First-principles data

With DD-PBE0, we obtain for potassium strontium bismuth iodide (KSrBiI<sub>6</sub>) (space group P312) a theoretical band gap of 4.5 eV.
Calculations on sodium zinc antimonide (Na<sub>4</sub>ZnSb<sub>2</sub>) (space group R-3m) with r²SCAN yield a density of 2.964 g/cm³, a mean distance to the nearest neighbour of 2.881 Å, a lattice constant a of 5.370 Å, a lattice constant c of 26.97 Å and a mean distance from the Na site to its first shell of neighbours of 3.611 Å.